First-principles data

With r2SCAN+U, we obtain for a (011)-oriented orthorhombic O$_{7}$SrV$_{3}$ surface [#59] (terminated by 2 O, with Sr beneath, from the bulk band edges) an ionisation energy of 4.58 eV. Calculations on a (101)-oriented tetragonal Li$_{4}$O$_{5}$U surface [#87] (O-terminated, with Li, O and U beneath, from the bulk band edges) with HSE06 yield an ionisation energy of 6.41 eV. Calculations on the (11-1) surface of Ca2Fe7O11 [C2/m] (ending in O over FeO, from the bulk band edges) with r²SCAN yield an ionisation energy of 4.96 eV. Calculations on the (010) surface of RbCdZrF7 [Cmcm] (ending in half a plane of Rb over F, from the bulk band edges) with r²SCAN yield an ionisation energy of 7.31 eV. Calculations on a (111)-oriented cubic AsRuTa surface [#216] (As-terminated, with Ru beneath, from the bulk band edges) with HSE06 yield an ionisation energy of 5.57 eV. With r2SCAN+rVV10, we obtain for a (101)-oriented tetragonal ordered AgIn$_{0.5}$Al$_{0.5}$Te$_{2}$ surface [#82] (Te-terminated, with In beneath, from the bulk band edges) an ionisation energy of 5.32 eV. Calculations on the (001) surface of InAsO4·H2O [P-1] (ending in O over O and InH, from the bulk band edges) with r²SCAN yield an ionisation energy of 7.83 eV. Calculations on a (001)-oriented monoclinic Ba$_{2}$Li$_{3}$N$_{4}$Nb surface [#15] (Li-terminated, with BaN beneath, from the bulk band edges) with r²SCAN yield an ionisation energy of 3.06 eV. With HSE06, we obtain for a (010)-oriented monoclinic LuO$_{4}$Y surface [#8] (LuO4Y-terminated, with LuO4Y beneath, from the bulk band edges) an ionisation energy of 5.62 eV. Calculations on a (001)-oriented monoclinic ordered BaTe$_{0.5}$Se$_{2.5}$ surface [#8] (Se-terminated, with Ba beneath, from the bulk band edges) with HSE06 yield an ionisation energy of 4.62 eV. Calculations on a (100)-oriented tetragonal ordered AlAs$_{0.5}$P$_{0.5}$ surface [#115] (AlAs-terminated, with AlP beneath, from the bulk band edges) with HSE06 yield an ionisation energy of 5.99 eV. With r²SCAN, we obtain for the (100) surface of Ca2GeB2O7 [P-421m] (ending in O over Ca, from the bulk band edges) an ionisation energy of 6.53 eV.